First-principles data

D022 NbAl3 [I4/mmm], (100) surface, 9.6 Å film; SevenNet-0 (machine-learned potential); surface energy per unit area 1.52 J/m2
Hf2N2O [C2/m], (100) surface, 17.7 Å film; r2SCAN meta-GGA; surface energy per unit area 1.83 J/m2
LaTi<sub>2</sub>Rh<sub>2</sub> [I4/mmm], (100) face, 4.3 Å film; DFT (PBEsol); surface energy per unit area 1.68 J/m2
Y<sub>6</sub>P<sub>5</sub>As [C2/m], (010) face, 11.9 Å film; r2SCAN meta-GGA; surface energy per unit area 1.62 J/m2
Y<sub>5</sub>Pd<sub>4</sub>Ga [P4/mmm], (110) face, 4.9 Å film; r2SCAN meta-GGA; surface energy per unit area 1.08 J/m2
RhNi [I41/amd], (100) surface, 7.2 Å film; DFT (PBEsol); surface energy per unit area 2.75 J/m2
Sc<sub>3</sub>PTe [P2<sub>1</sub>/m], (010) face, 3.9 Å film; r2SCAN+SOC (remark: doubtful: it includes the strain energy of another functional's geometry); surface energy per unit area 1.10 J/m2
NiAl<sub>5</sub> [P4/mmm], (110) face, 5.9 Å film; DFT (PBEsol); surface energy per unit area 1.34 J/m2
MgSc<sub>2</sub>N [P6<sub>3</sub>/mmc], (10-10) face, 8.3 Å film; HSE06 hybrid DFT (remark: doubtful: it includes the strain energy of another functional's geometry); surface energy per unit area 1.41 J/m2
SrPtAuAl<sub>5</sub> [Imm2], (100) face, 6.2 Å film; DFT (PBEsol); surface energy per unit area 1.23 J/m2
In<sub>2</sub>ZrCl<sub>6</sub> [C2/m], (001) face, 22.9 Å film; HSE06 hybrid DFT (remark: doubtful: it includes the strain energy of another functional's geometry); surface energy per unit area -0.03 J/m2
Y<sub>2</sub>GaSi<sub>2</sub> [Immm], (100) face, 6.0 Å film; PET-OMAD-S (machine-learned potential); surface energy per unit area 1.33 J/m2